- TiPt2S2Se4 in P3m1, No. 156, at a pressure of 4 GPa: GFN1-xTB (tight binding) lowest zone-center optical phonon frequency (negative if imaginary) -38.58 cm^-1